crystal & symmetry & case & method & result \\
\hline
hexagonal La6AuSn2 & P-62m, no. 189 & Mössbauer signal from 197Au nuclei & r2SCAN & gold quadrupole splitting Δ 0.61 mm/s; Vzz(Au) 5.71 ×10²¹ V/m²; Au-site field-gradient asymmetry parameter 0.00 \\
tetragonal Nb2Ir2InBi & I-42d, no. 122 & Mössbauer signal from 193Ir nuclei & r2SCAN & iridium quadrupole splitting Δ -2.09 mm/s; Vzz(Ir) -12.0 ×10²¹ V/m²; Ir-site field-gradient asymmetry parameter 0.90 \\
monoclinic Sr2AuIn & P2_1/m, no. 11 & Mössbauer signal from 197Au nuclei & r2SCAN & gold quadrupole splitting Δ 2.30 mm/s; Vzz(Au) 20.0 ×10²¹ V/m²; Au-site field-gradient asymmetry parameter 0.72 \\
Gd6IrCl10 & P-1 & 193Ir Mössbauer spectrum & r2SCAN+rVV10 & iridium quadrupole splitting Δ 7.24 mm/s; Vzz(Ir) 45.7 ×10²¹ V/m²; Ir-site field-gradient asymmetry parameter 0.40 \\
orthorhombic PdIrVS4 & Imma, no. 74 & Mössbauer signal from 193Ir nuclei & r2SCAN & iridium quadrupole splitting Δ -1.00 mm/s; Vzz(Ir) -6.45 ×10²¹ V/m²; Ir-site field-gradient asymmetry parameter 0.10 \\
tetragonal YbAu4 & I4/m, no. 87 & Mössbauer signal from 197Au nuclei & r2SCAN & gold quadrupole splitting Δ -0.82 mm/s; Vzz(Au) -7.49 ×10²¹ V/m²; Au-site field-gradient asymmetry parameter 0.47 \\
tetragonal La5AuGa4Al15 & I4mm, no. 107 & Mössbauer signal from 197Au nuclei & r2SCAN & gold quadrupole splitting Δ 0.07 mm/s; Vzz(Au) 0.67 ×10²¹ V/m²; Au-site field-gradient asymmetry parameter 0.00 \\
orthorhombic CaRhIr2B2 & Cmmm, no. 65 & Mössbauer signal from 193Ir nuclei & r2SCAN & iridium quadrupole splitting Δ 1.38 mm/s; Vzz(Ir) 7.93 ×10²¹ V/m²; Ir-site field-gradient asymmetry parameter 0.89 \\
orthorhombic Ca2RhIrN2 & Pmmm, no. 47 & Mössbauer signal from 193Ir nuclei & r2SCAN & iridium quadrupole splitting Δ -9.08 mm/s; Vzz(Ir) -58.8 ×10²¹ V/m²; Ir-site field-gradient asymmetry parameter 0.06 \\
hexagonal Mg3RhAu2In3 & P-62m, no. 189 & Mössbauer signal from 197Au nuclei & r2SCAN & gold quadrupole splitting Δ 2.07 mm/s; Vzz(Au) 19.5 ×10²¹ V/m²; Au-site field-gradient asymmetry parameter 0.00 \\
tetragonal W3MnIr4 & I4/mmm, no. 139 & Mössbauer signal from 193Ir nuclei & r2SCAN & iridium quadrupole splitting Δ 0.25 mm/s; Vzz(Ir) 1.43 ×10²¹ V/m²; Ir-site field-gradient asymmetry parameter 0.85 \\
hexagonal Y3Zr3IrTe2 & P-62m, no. 189 & Mössbauer signal from 193Ir nuclei & r2SCAN & iridium quadrupole splitting Δ 3.85 mm/s; Vzz(Ir) 24.9 ×10²¹ V/m²; Ir-site field-gradient asymmetry parameter 0.00 \\